Compound & Case & Method & Remark & Net Cu growth per cycle (200 °C) [atoms/nm²] \\
\hline
thermal Cu(dmap)2/O₃ ALD process for Cu on Cu(111) & doses: 10 Pa for 2 s then 100 Pa for 10 s, with 5 s purges, dmap: 1-dimethylamino-2-propoxide & a mean-field microkinetic model on r2SCAN+rVV10//rev-vdW-DF2 (worse than guessing on published processes) & this model missed its lab check; deposition by the precursor itself is probably false at low temperatures; the growth of metal is probably false, as such processes give oxides; the precursor already loosens a ligand as it lands; the model has no sink for the precursor's carbon, so any that stays limits growth; saturation is unsure, as dense layers rebuild the surface; unlimited, CVD-like growth from an endless supply of gas, with solid C favoured; not yet steady & 3.0 \\